- orthorhombic ordered Cd0.5Zn0.5O (100) (space group Pna2_1, orthorhombic), t_film = 14.7 Å: optPBE-vdW (remark: doubtful: it includes the strain energy of another functional's geometry) surface energy 1.0 J/m²
- tetragonal SnGe2 (001) (space group I4_1/amd, tetragonal), slab thickness 9.0 Å, H-passivated: HISS calculated band gap 1.4 eV